Computed values

compound  space group  case  theory  mean outward shift of the defect site's first shell of neighbours [Å]  largest shift of a host atom [Å]
YCrPt6  P4/mmm  neutral Pt vacancy (next to 8 Pt and 4 Y), 32-atom cell  DFT-r2SCAN  -0.026  0.119
La₄InGe (lanthanum indium germanide)  P2₁/m, monoclinic  neutral vacant lanthanum site (next to 2 Ge and 1 In), 24-atom cell  DFT-r2SCAN  -0.161  1.294
Ba2CuSn3  Fmmm  neutral Cu vacancy, 24-atom cell  DFT-r2SCAN  -0.033  0.048
SrAl₆HfO₁₂ (strontium aluminum hafnium oxide)  C2, monoclinic  neutral vacant aluminum site (site 4 of 4), 40-atom cell  DFT-HSE06  -0.118  1.658
Sc-Pt-Zn compound ScPt₂Zn₃  P6/mmm, hexagonal  neutral vacant scandium site, 36-atom cell  DFT-r2SCAN  0.033  0.043
Sr₂Ni₄SnSb₃ (strontium nickel tin antimonide)  P4̄m2, tetragonal  neutral vacant antimony site (4-fold site), 30-atom cell  DFT-r2SCAN  0.152  0.160
ordered Mg₀.₂₅Zn₀.₇₅Se  P4̄3m, cubic  neutral vacant magnesium site, 32-atom cell  DFT-r2SCAN  -0.158  0.158
Hf₃NbMo₂N₆ (hafnium niobium molybdenum nitride)  R3, rhombohedral  neutral vacant nitrogen site (site 1 of 2), 48-atom cell  DFT-r2SCAN  0.044  0.105
Al₂Hf₂Si₂C₅  R3m, rhombohedral  neutral aluminum-on-hafnium antisite (6-fold site), 44-atom cell  DFT-r2SCAN  -0.038  0.051
ordered CaIr₂Ga₁.₅Al₀.₅  P4̄m2, tetragonal  neutral vacant gallium site (4-fold site), 30-atom cell  DFT-r2SCAN  -0.668  0.669
B₄PAs₂Sb  R3m, rhombohedral  neutral boron-on-antimony antisite, 32-atom cell  DFT-r2SCAN  -0.349  0.351
ordered Mg₀.₄Zn₀.₆S₀.₈Se₀.₂  Imm2, orthorhombic  neutral vacant zinc site (site 1 of 3), 30-atom cell  DFT-r2SCAN  -0.003  0.082
VPdS2  P-6m2  neutral S vacancy, 36-atom cell  DFT-r2SCAN  -0.004  0.068
MgY₂O₄ (magnesium yttrium oxide)  Imma, orthorhombic  neutral magnesium-on-yttrium antisite (6-fold site), 28-atom cell  DFT-r2SCAN  -0.079  0.108
CuAgAuY₃Mg₃  P3, trigonal  neutral silver-on-magnesium antisite, 27-atom cell  DFT-r2SCAN  -0.029  0.107
anti-B-sesquioxide-type magnesium nitride  -  neutral vacant magnesium site (site 4 of 5), 45-atom cell  DFT-r2SCAN  0.144  0.267
Y-Zn-Ga compound Y₂ZnGa₃  P3m1, trigonal  neutral vacant gallium site (site 1 of 3), 24-atom cell  DFT-r2SCAN  -0.151  0.157
Y5Ga3  C2/m  neutral Y vacancy (site 3 of 4), 32-atom cell  DFT-r2SCAN  0.143  0.276
Mg-Pt-Al compound MgPt₆Al  P4/mmm, tetragonal  neutral magnesium-on-platinum antisite (next to 4 Al and 8 Pt), 32-atom cell  DFT-r2SCAN  -0.001  0.100
Nb₃Ti₂CN₄  P6̄m2, hexagonal  neutral vacant nitrogen site (next to 3 Nb and 3 Ti), 40-atom cell  DFT-r2SCAN  0.054  0.128
dihafnium nitride  Pnnm, orthorhombic  neutral vacant nitrogen site, 24-atom cell  DFT-r2SCAN  0.038  0.062
TiWAlC  P-6m2  neutral W-on-Ti antisite, 32-atom cell  DFT-r2SCAN  0.010  0.021
La-Au-Zn compound La₈AuZn₂  P1̄, triclinic  neutral gold-on-zinc antisite, 33-atom cell  DFT-r2SCAN  0.001  0.192
Al₄In₃P₆As  Cm, monoclinic  neutral vacant phosphorus site (site 1 of 6), 42-atom cell  DFT-r2SCAN  -0.185  0.457